compound; case; method; remark; initial-state O 1s core-level binding energy shift relative to the O average in the defect-free film [eV]; initial-state O 1s core-level binding energy shift relative to the same atom in the defect-free structure [eV]
InGaZnO4 quenched into the amorphous state at 270 K ps⁻¹; "O atom (bonded to 3 In; 3.22 Å from the defect) at an O vacancy holding one H (charge +1; as H on metal; the missing O was bonded to 1 In and 3 Zn; nearest metals Zn at 1.9 Å, Zn at 2.3 Å, In at 2.6 Å, Zn at 2.9 Å and Ga at 3.2 Å)"; r2SCAN; "not checked against measurements; a learned potential made the glass; includes a lasting rearrangement of the glass; without the cell's charged background, about 0.2 eV higher per unit of positive charge; with the core hole its sign may differ"; -0.13; -0.11